{"formula": "ordered Hf0.5Zr0.5O2", "sg": "Pc", "case": "La_{Hf}–Sc_{Hf}, polar orthorhombic phase, Hf and Zr in alternate (001) planes, charge -1, spin 1/2, about C1 symmetry, nucleus: O with 1 O at 2.08 Å, 2 Zr at 2.17 to 2.29 Å, 1 Hf at 2.20 Å and 1 Sc at 2.31 Å, 2.08 Å from the atom with the most spin", "xc": "r2SCAN on HSE06 geometries", "remark": "this charge is never the stable one; in a test radical the isotropic part was over 25% off the all-electron value", "a_iso(¹⁷O) [MHz]": -95.8, "axial component of the ¹⁷O hyperfine tensor, (A∥ − A_iso)/2 [MHz]": -63.5}
{"formula": "Ru(0001) with one hcp-bound O atom per four top-layer Ru atoms (2×2 periodicity)", "case": "N atom (bonded to C and Mo) of intact adsorbed Mo(NtBu)2(NMe2)2, coverage 0.57 per nm²", "xc": "r2SCAN ΔSCF on r2SCAN+rVV10 geometries", "remark": "not checked against measurements", "core-level N 1s binding-energy shift (relative to N bonded to C and Mo in gaseous Mo(NtBu)2(NMe2)2, after adding the adsorbate-free surface's work function) [eV]": 0.27, "initial-state part of the N 1s shift (relative to N bonded to C and Mo in gaseous Mo(NtBu)2(NMe2)2, after adding the adsorbate-free surface's work function) [eV]": 2.48, "final-state (screening) part of the N 1s shift (relative to N bonded to C and Mo in gaseous Mo(NtBu)2(NMe2)2, after adding the adsorbate-free surface's work function) [eV]": -2.21}
{"formula": "hydroxylated (-111) surface of monoclinic HfO2 with 2.3 terminal and 2.3 bridging OH groups per nm²", "case": "surface Hf atom (bonded to 6 O, and to Cl of the adsorbate; 1.5 Å below the adsorbate-free surface's top heavy atom) beside intact adsorbed GeCl4, coverage 0.76 per nm²", "xc": "r2SCAN ΔSCF on r2SCAN+rVV10 geometries", "remark": "its lab check passed, but had no case like this; its calibration, in a metal, may not carry over; at best metastable, as a reacted form is lower; less sure for a transition metal in a compound", "Hf 4f7/2 binding energy (referenced to the vacuum level of the adsorbate-free surface, calibrated to one measured line) [eV]": 21.63}
{"formula": "reaction SiH2I2* → SiH2I* + I* on Si-terminated PtSi(011) (axes b < a < c) precovered with 17.7 Pt per nm²", "case": "1.58 nm² cell", "xc": "optB88-vdW//rev-vdW-DF2", "remark": "the same calculation in rev-vdW-DF2 missed its lab check on clean surfaces' barriers; the surface itself rearranges; an adsorbed state may be short-lived; the saddle is mainly another motion than the bond's breaking; further bonds break past the saddle", "reverse barrier referenced to the products adsorbed separately [eV]": 1.54}